transition-state theory on rev-vdW-DF2//r2SCAN+rVV10 run on amorphous HfO₂ carrying chemisorbed O-Ru(C₆H₆)(chd·H)* (from Ru(C₆H₆)(chd) + O-H*, H added to chd), 6.7 OH per nm², H2 adsorbed, 1.19 nm² supercell, gas pressure 10 Pa (remark: not checked against measurements; one patch of a glass that a learned potential made) finished: log10 of the equilibrium fractional coverage by the intact molecule, ignoring reactions (250 °C) = -7.2
transition-state theory on r2SCAN+rVV10 run on amorphous SiO₂ surface bearing 4.1 OH groups per nm², dicarbonyl(cyclopentadienyl)(ethyl)ruthenium adsorbed on a full inhibitor layer of bis(dimethylamino)dimethylsilane (bound by SiMe2(NMe2)2 + H* → SiC4H12N* + C2H7N; 2.1 per nm²), 1.45 nm² supercell, gas pressure 10 Pa (remark: not checked against measurements; one patch of a glass that a learned potential made; the slab has a lower form; with estimated vibrations) finished: log10 of the equilibrium fractional coverage by the intact molecule, ignoring reactions (250 °C) = -7.4
transition-state theory on HSE06-D3(BJ)//r2SCAN+rVV10 run on β-Si3N4(0001) with 6.0 OH and 6.0 NH per nm², carrying the product of O-H* + Ru(EtCp)(NC4H4) → O-Ru(EtCp)* + pyrrole, H2 adsorbed, 1.50 nm² supercell, gas pressure 10 Pa (remark: not checked against measurements; the slab has a lower form) finished: log10 of the equilibrium fractional coverage by the intact molecule, ignoring reactions (250 °C) = -4.9
transition-state theory on r2SCAN+rVV10 run on disordered RuO2 layer on Ru(0001), with 3.8 OH per nm² (a model of ruthenium's native oxide), carrying the product of O-H* + MoOF4 → O-MoOF3* + HF, H2 adsorbed, 1.57 nm² supercell, gas pressure 10 Pa (remark: not checked against measurements; one patch of a glass that a learned potential made) finished: log10 of the equilibrium fractional coverage by the intact molecule, ignoring reactions (250 °C) = -7.2
transition-state theory on optB88-vdW//r2SCAN+rVV10 run on clean Ru(0001), bis(cyclopentadienyl)cobalt adsorbed on a full inhibitor layer of acetic acid (bound by AcOH → C2H3O2* + ½ H2; 7.6 per nm²), less one molecule per cell,, 1.57 nm² supercell, gas pressure 10 Pa (remark: not checked against measurements; with estimated vibrations) finished: log10 of the equilibrium fractional coverage by the intact molecule, ignoring reactions (250 °C) = -8.0
transition-state theory on rev-vdW-DF2//r2SCAN+rVV10 run on bare TiN(100), tricarbonyl(cycloheptatriene)molybdenum adsorbed on a full inhibitor layer of trimethoxy(propyl)silane (bound by Si(nPr)(OMe)3 → SiC5H13O2* + CH3O*; 1.7 per nm²), less one molecule per cell,, 1.78 nm² cell, gas at 10 Pa (remark: not checked against measurements; with estimated vibrations) finished: log10 of the equilibrium fractional coverage by the intact molecule, ignoring reactions (250 °C) = -2.4
transition-state theory on r2SCAN+rVV10 run on amorphous WO₃ with 4.1 OH per nm² (a model of tungsten's native oxide) on which MoOCl₄ has reacted with a surface O-H* to give O-MoOCl₃* and HCl, H2 adsorbed, 1.46 nm² supercell, gas pressure 10 Pa (remark: not checked against measurements; one patch of a glass that a learned potential made; the precursor's own reaction is doubtful; the reference surface relaxed to a lower form) finished: log10 of the equilibrium fractional coverage by the intact molecule, ignoring reactions (250 °C) = -7.6
transition-state theory on r2SCAN+rVV10 run on clean Cu(111), bis(diethylamino)silane adsorbed on a full inhibitor layer of butanethiol (bound by BuSH → C4H9S* + ½ H2; 6.1 per nm²), 1.48 nm² supercell, gas pressure 10 Pa (remark: not checked against measurements; with estimated vibrations) finished: log10 of the equilibrium fractional coverage by the intact molecule, ignoring reactions (250 °C) = -11.3
transition-state theory on optB88-vdW//r2SCAN+rVV10 run on clean W(110), tetrakis(dimethylamido)zirconium adsorbed on a full inhibitor layer of butanethiol (bound by BuSH → C4H9S* + ½ H2; 6.1 per nm²), 1.48 nm² supercell, gas pressure 10 Pa (remark: not checked against measurements; with estimated vibrations) finished: log10 of the equilibrium fractional coverage by the intact molecule, ignoring reactions (250 °C) = -9.4
transition-state theory on optB88-vdW//r2SCAN+rVV10 run on amorphous Al₂O₃ surface bearing 7.2 OH groups per nm², WOCl4 adsorbed on a full inhibitor layer of (dimethylamino)trimethylsilane (bound by SiMe3(NMe2) + H* → SiC3H9* + C2H7N; 2.7 per nm²), 1.11 nm² supercell, gas pressure 10 Pa (remark: not checked against measurements; one patch of a glass that a learned potential made; the slab has a lower form; with estimated vibrations) finished: log10 of the equilibrium fractional coverage by the intact molecule, ignoring reactions (400 °C) = -7.2
transition-state theory on optB88-vdW//r2SCAN+rVV10 run on bare Mo(110), MoCl5 adsorbed on a full inhibitor layer of CF3C2H4SH (bound by CF3C2H4SH → C3H4SF3* + ½ H2; 5.9 per nm²), 1.54 nm² cell, gas at 10 Pa (remark: not checked against measurements; with estimated vibrations) finished: log10 of the equilibrium fractional coverage by the intact molecule, ignoring reactions (400 °C) = -9.6